Calculated properties

Calculations on LuI3 [P63/m] with SevenNet-0+D3(BJ) (machine-learned potential) yield an average volume per atom of 42.5 Å³/atom.